Computed values

crystal & symmetry & method & bulk modulus [GPa] \\
\hline
tetragonal Fe$_3$B & I-4, tetragonal & r2SCAN & 194 \\
S5 Sc5 Se1 & C2/m, monoclinic & r2SCAN & 86 \\